Crystal	Symmetry	Case	Functional	Remark	Result
Se2 Te1 Y2	Immm	-	GW (G0W0@PBEsol)	-	theoretical smallest direct gap 2.754 eV
Al2 As4 Ga3 Sb1	Cm	-	DFT-r2SCAN	-	mean electron effective mass 0.08 electron masses
Ru-Pd-Al compound Ru3PdAl4	Pmmm	neutral Ru(Al) defect (next to 6 Al and 8 Ru), 32-site supercell, all Δμ = 0 relative to the elemental phases	DFT-HSE06	doubtful: it includes the strain energy of another functional's geometry	formation energy 3.10 eV
(100) Ac1 Br1 O1 surface	P4/nmm	10.7 Å thick	DFT-r2SCAN	-	surface energy 0.72 J/m²